Calculated properties

Within DFT-r2SCAN, CuBe₂GaTe₄ in I4̄2m, #121 is found to have a net spin moment of 0.00 μB/atom.
Within DFT-HSE06, WOsGe in F4̄3m, #216 is found to have a net spin moment of 0.00 μB/atom.
Cs₇NbBi₂Sb₂ in Pmn2₁, #31 was studied in r²SCAN+rVV10, where its net spin moment equals 0.00 μB/atom.
YWB4 in Cmmm was studied in DFT-r2SCAN, where its net spin moment equals 0.00 μB/atom.
Ca₂Y₆SbSe₇ in R3̄m, #166 was studied in DFT-r2SCAN, where its net spin moment equals 0.00 μB/atom.
Fe₃NiP₁₀S₂ in P1̄, #2 was studied in DFT-PBEsol, where its net spin moment equals 0.00 μB/atom.
Within DFT-r2SCAN, Li₃Ba₂AgTe₄ in Pmc2₁, #26 is found to have a net spin moment of 0.00 μB/atom.
LaPtSb in F4̄3m, #216 was studied in DFT-r2SCAN, where its net spin moment equals 0.00 μB/atom.
Within DFT-r2SCAN, ScHfZrN₃ in I4mm, #107 is found to have a net spin moment of 0.00 μB/atom.
Within r²SCAN+U, Cu₄WO₅ in I4̄, #82 is found to have a net spin moment of 0.00 μB/atom.
Within r²SCAN+rVV10, Pb₁₅TiO₁₇ in Pmm2, #25 is found to have a net spin moment of 0.00 μB/atom.
Within DFT-r2SCAN, RuTe₂ (ruthenium ditelluride) in Pa3̄, #205 is found to have a net spin moment of 0.00 μB/atom.
Ni₃ZnC in Pm3̄m, #221 was studied in DFT-r2SCAN, where its net spin moment equals 0.00 μB/atom.
KSrNbWO₆ in Pmmm, #47 was studied in optB86b-vdW, where its net spin moment equals 0.00 μB/atom.
Ga₃AlSb₂As₂ in P4̄m2, #115 was studied in r²SCAN+rVV10, where its net spin moment equals 0.00 μB/atom.
Na₂Ba₆Pd in Fm3̄m, #225 was studied in optB86b-vdW, where its net spin moment equals 0.00 μB/atom.
Lu2MoO6 in P321 was studied in DFT-r2SCAN, where its net spin moment equals 0.00 μB/atom.
Cu₂B₂Se₃S in C2, #5 was studied in DFT-HSE06, where its net spin moment equals 0.00 μB/atom.
Fe₇Ga₅Al₁₉ in R3, #146 was studied in DFT-r2SCAN, where its net spin moment equals 0.00 μB/atom.
Ca₅Fe₂N₄ in P4/ncc, #130 was studied in DFT-r2SCAN (remark: the magnetic order is undecided), where its net spin moment equals 0.00 μB/atom.
Within HSE06+D3, ZnC3H9P2O6N·H2O in P-1 is found to have a net spin moment of 0.00 μB/atom.
Within r²SCAN+U, CoSnNb2O8 in C2/m is found to have a net spin moment of 0.00 μB/atom.
Cu₂MgIn₂S₅ in Cm, #8 was studied in DFT-HSE06, where its net spin moment equals 0.00 μB/atom.
Within r²SCAN+rVV10, SbSiTe₃ in R3̄, #148 is found to have a net spin moment of 0.00 μB/atom.
chalcopyrite ZnSiSb₂ was studied in DFT-r2SCAN, where its net spin moment equals 0.00 μB/atom.
Within r²SCAN+rVV10, ZrTi₂Nb₄In in P4mm, #99 is found to have a net spin moment of 0.00 μB/atom.
Within r²SCAN+U, BiNiO₃ (bismuth nickelate) in P2₁2₁2₁, #19 is found to have a net spin moment of 0.00 μB/atom.
YMg₃Hf₁₂C₄N₁₂ in Im3̄m, #229 was studied in DFT-r2SCAN, where its net spin moment equals 0.00 μB/atom.
Cs₂Rb₃KTa₂O₈ in R3, #146 was studied in PBE0, where its net spin moment equals 0.00 μB/atom.
Within DFT-r2SCAN, Ba2Mn3GaAs4 in C222 is found to have a net spin moment of 0.50 μB/atom.
Within r²SCAN+rVV10, KMgBr₃ in Pnma, #62 is found to have a net spin moment of 0.00 μB/atom.
La₂O₂(O₂) in P1̄, #2 was studied in r²SCAN+rVV10, where its net spin moment equals 0.00 μB/atom.